(0001)-oriented β-Si3N4 with 6.0 NH2 and 6.0 NH surface species per nm², band of the N-H stretch of hydrogen-bonded NH bonded to two Si (one mode per cell) at the reacting site after the step N-H* + SiMe3(NMe2) → N-SiMe2(NMe2)* + CH4, 1.5 nm² cell
functional: rev-vdW-DF2
remark: not checked against measurements; the product may have lower forms
per-cell infrared absorption intensity for light polarized normal to the surface: 49 km/mol

Si(100)-p(2×2) (clean, buckled dimers), surface Si atom (bonded to 3 Si, and to Si of the adsorbate; 0.3 Å below the adsorbate-free surface's top heavy atom) beside reacted SiH3(NiPr2) (split into C6H16NSi (on Si) and H (on Si)), coverage 0.85 per nm²
functional: r2SCAN+rVV10
remark: other products may be lower
length of the shortest silicon–silicon bond: 2.38 Å
longest Si–Si bond: 2.39 Å
Si–Si bond distance to the adsorbed species: 2.35 Å

hydroxylated α-Al2O3(0001) (15.3 bridging OH/nm²), band of the O-H stretch of weakly hydrogen-bonded OH bonded to two Al (2 modes per cell) at the reacting site after the step O-H* + O-MoF5* → (O)2MoF4* + HF (earlier: MoF6 binds at O-H and loses F as HF), 1.4 nm² cell
functional: r2SCAN+rVV10
remark: such values missed their lab check in r2SCAN+rVV10; the product may have lower forms
lowest harmonic normal-mode frequency within the band: 3790 cm-1
ν̃_harm of the band's highest-wavenumber component: 3803 cm-1

α-quartz SiO2 (P3221), Pd on Si's site, net spin 1 μB at charge +1 and 2 μB at charge 0
functional: hybrid DFT (HSE06)
remark: the spin is unsure; a lower state was found
total mass-weighted distortion ΔQ (+1/0): 3.22 amu^½ Å
largest single-atom relaxation between charge states +1 and 0: 0.27 Å

gaseous AuF3, name: gold trifluoride
functional: binary-encounter-Bethe (BEB) theory on Hartree-Fock orbitals with an ωB97M-V threshold
remark: not checked against measurements; Hartree-Fock's electronic state may differ from DFT's
total electron-impact ionization cross section at the peak: 7.50 Å²
E(σ_max) for electron-impact ionization: 114 eV

m-HfO2, defect pair of magnesium incorporated on the hafnium sublattice and tin incorporated on the hafnium sublattice (MgHf–SnHf), charge 0
functional: DFT (r2SCAN)
remark: such values missed their lab check, which had only other elements
Hf 4f initial-state CLS (binding-energy scale, perfect-crystal reference) of one atom at a distance of 4.4 Å from the defect centre: -0.14 eV
Hf 4f initial-state CLS (binding-energy scale, perfect-crystal reference) of one atom at a distance of 4.5 Å from the defect centre: 0.06 eV

uncovered (111) face of rhodium, surface Rh atom (bonded to 9 Rh, and to P of the adsorbate; level with the adsorbate-free surface's top heavy atom; one of 2 alike) beside reacted PCl3 (split into P (on Rh) and 3 × Cl (on Rh)), coverage 1.01 per nm²
functional: r2SCAN on r2SCAN+rVV10 geometries
remark: other products may be lower
ground-state q_Bader(Rh): -0.10 e
Q_Bader of Rh (final state, incl. core-hole charge): -0.21 e
spread of the Rh 3d5/2 initial-state shifts across like atoms (highest minus lowest): 0.06 eV

short-circuited Mo(110)/wurtzite Al0.67Sc0.33N(0001)/Mo(110) capacitor, 8 cation planes thick, ordered alloy with zigzag chains of the rarer cation, bcc Mo strained to fit the film, abrupt single-domain model, with 2/3 N added for each outermost cation at its top interface, at the bottom electrode
functional: RPBE on r2SCAN+rVV10 geometries
remark: the same calculation in r2SCAN+rVV10 missed its lab check; an electrode reconstructed; includes any change in the interface's bonding
change in electron Schottky barrier height on polarization reversal (P away from minus toward the electrode): -0.28 eV

GaAs(100)-(2×2), ending in As dimers with one H each, surface Ga atom (bonded to 4 As; 1.6 Å below the surface's top heavy atom; one of 8 alike)
functional: r2SCAN on r2SCAN+rVV10 geometries
ground-state q_Bader(Ga): 0.68 e
Q_Bader of Ga (final state, incl. core-hole charge): 0.58 e

monoclinic InGaZnO4 (P2/m), fluorine interstitial defect (F_i), with its cations ordered, net spin 3 μB at charge +2 and 2 μB at charge +1, in a metastable form at charge +1
functional: HISS
remark: the same atoms are lower as another defect; such values missed their lab check
vertical optical emission energy, conduction band to defect, charge +2 before capture: 1.93 eV
vertical absorption energy for exciting a valence band electron to the defect at charge +2: 2.11 eV

ZrO2 in the amorphous state, reaction Zr-O + NH3 → Zr-NH2 + H-O of one molecule with one Zr-O bond, at one 2.02 Å bond picked as typical, with the attacked Zr bonded to 7 O, and the leaving O to 3 Zr at angles of 107° and 145° to the bond, at the transition state
functional: r2SCAN+rVV10
remark: a learned potential made the glass; other bonds change too; the attacked bond doesn't fully break
Bader charge on the attacked Zr atom: 2.64 e
net Bader charge on the departing O: -1.27 e
AIM charge on the nitrogen atom from the reactant molecule: -1.44 e
transferred-H Bader charge: 0.57 e

Nb (Im-3m), dissolved Cu
functional: PBEsol on r2SCAN geometries
remark: the same calculation in r2SCAN missed its lab check
activation energy for interstitial diffusion at equilibrium, referenced to the most stable site: 2.70 eV

dissociation of adsorbed AlHF2 into adsorbed AlHF and F on the Al/Ir-terminated IrAl(110) surface
functional: harmonic transition-state theory on r2SCAN+rVV10//rev-vdW-DF2
remark: the same calculation in rev-vdW-DF2 missed its lab check on barriers; a bond is so stretched that an adsorbate may be little more than its pieces; the saddle has no imaginary mode on a rigid slab
log10 of the rate constant of the forward reaction in s⁻¹ at 200 °C: 0.9
log10 of the rate constant of the forward reaction in s⁻¹ at 300 °C: 3.0
log10 of the rate constant of the forward reaction in s⁻¹ at 400 °C: 4.5
300 °C reverse rate constant per site at unit coverages, log10(k/s⁻¹): 11.8

La-doped m-HfO2 (P21/c), 6.25 cat% La, with 1.56% compensating O vacancies, clamped to the polar phase's (111) plane at +1% biaxial strain, in its own lowest orientation, one quasi-random Hf30La2O63 cell
functional: r2SCAN+rVV10
Bader charge of La (average): 2.12 e
Bader charge of Hf (average): 2.71 e
Bader charge of O (average): -1.36 e

HfGeTe (P4/nmm), r2SCAN structure
functional: r2SCAN + Boltzmann transport with a constant mean free path
remark: this method missed its lab check; so anisotropic that a polycrystal's value can lie far from the mean
ordinary RH at 295 K (H ∥ a, low-field limit, negative if electron-like): -13.5 ×10⁻¹⁰ m³/C
low-field ordinary Hall coefficient RH at 295 K for B ∥ c: 0.857 ×10⁻¹⁰ m³/C
orientationally averaged weak-field ordinary Hall coefficient at 295 K: -8.71 ×10⁻¹⁰ m³/C

surface reaction SiHN(C(CH3)(NCH(CH3)2))(CH(CH3)2)(ads) → SiN(C(CH3)(NCH(CH3)2))(CH(CH3)2)(ads) + H(ads) on CoSi2(111) (Si termination)
functional: rev-vdW-DF2
remark: this method missed its lab check
forward barrier Ea,fwd, referenced to the adsorbed reactant: 0.87 eV

bare W(110), tetrakis(dimethylamido)hafnium adsorbed on a full inhibitor layer of benzenethiol (bound by PhSH → C6H5* + S* + ½ H2; 2.0 per nm²), less one molecule per cell,, 1.48 nm² cell
functional: rev-vdW-DF2//r2SCAN+rVV10
remark: not checked against measurements
molecular adsorption energy, E(surface + molecule) − E(surface) − E(molecule): -1.33 eV

hydroxyl-terminated β-Ga2O3(010), 5.8 terminal OH and 5.8 bridging OH per nm², reaction O-H* + ZrCl4 → O-ZrCl3* + HCl (first ligand exchange), 1.37 nm² cell
functional: transition-state theory on rev-vdW-DF2//r2SCAN+rVV10
remark: r2SCAN+rVV10 missed its lab check on barriers; other bonds change too; the products lie above the transition state
base-10 logarithm of the rate constant (s⁻¹) at 100 °C, with the adsorbed state as the initial state: 2.4
base-10 logarithm of the rate constant (s⁻¹) at 200 °C, with the adsorbed state as the initial state: 4.5
base-10 logarithm of the rate constant (s⁻¹) at 300 °C, with the adsorbed state as the initial state: 5.9
base-10 logarithm of the rate constant (s⁻¹) at 400 °C, with the adsorbed state as the initial state: 6.8

Ir_6 on clean ZrN(100), lowest flat-lying form
functional: r2SCAN+rVV10
remark: the flat form isn't level
shortest Ir-Ir bond length in the cluster: 2.52 Å
shortest interatomic distance to N in the surface: 1.96 Å
Q_Bader of the cluster: -3.59 e
cluster net spin magnetic moment from Hirshfeld analysis: 1.3 Bohr magnetons
cluster–support adhesion energy, E_adh (gas-phase cluster fixed in the adsorbed geometry as reference, positive for binding): 18.51 eV

O-deficient orthorhombic Pca2_1 Hf0.75Zr0.25O2 with uncompensated vacancies on 1.56% of the O sites, stress-free, one quasi-random Hf24Zr8O63 cell, uniform polarization reversal through the tetragonal structure
functional: DFT (LDA)
remark: the same calculation in r2SCAN+rVV10 missed its lab check; real films switch at far lower fields
intrinsic coercive field from max. dE/dP along the path, forward switching: 16.5 MV/cm
backward intrinsic coercive field (maximum-slope estimate from the switching path): 16.8 MV/cm

the gas-phase dissociation PtOF⁻ → PtF⁻ + O
functional: ωB97M-V//ωB97X-D3(BJ)
remark: not checked against measurements
reaction energy for dissociation at 0 K: 5.52 eV

uncovered (0001) face of ruthenium, O atom (bonded to 3 Ru of the surface) of reacted N2O (split into N2 (on Ru) and O (on Ru)), coverage 0.99 per nm²
functional: RPBE ΔSCF on r2SCAN+rVV10 geometries
remark: not checked against measurements; other products may be lower
chemical shift of the oxygen 1s binding energy relative to oxygen bonded to nitrogen in N2O vapour, corrected by adding the work function of the adsorbate-free surface: -6.33 eV

As dangling bond (backed by one As, one Ga and one In) with added H near the interface of Al2O3 on As-terminated In0.5Ga0.5As(001), 0.9 Å into the In0.5Ga0.5As from interface 1, the upper As-terminated (001) face of In0.5Ga0.5As against Al2O3
functional: hybrid DFT (HSE06)
remark: one site in one model; a lower structure may be missing; not checked against measurements
H binding energy Eb (free-atom reference, positive if bound, EF at In0.5Ga0.5As midgap): 2.73 eV
binding energy relative to an isolated H atom with the Fermi level at the conduction band minimum of In0.5Ga0.5As (positive = bound): 2.47 eV

amorphous In-Ga-Zn oxide (In:Ga:Zn = 1:3:2), Ga atom (with a share of the trapped electrons; neighbours O at 1.89, 1.90 and 1.96 Å; nearest metal Ga at 2.49 Å; 2.37 Å from the defect) at interstitial H (charge -1; as a hydroxyl; nearest metals Zn at 2.3 Å, Ga at 2.4 Å, Ga at 2.4 Å, In at 2.8 Å and In at 3.2 Å)
functional: HSE06 on r2SCAN geometries
remark: such values missed their lab check; a learned potential made the glass; metals trap two of the electrons, and in HSE06 such forms are almost never as stable as charge +1; includes a lasting rearrangement of the glass
C_Q (e²qQ/h) of ⁷¹Ga: -19.0 MHz
electric-field-gradient (EFG) asymmetry η: 0.43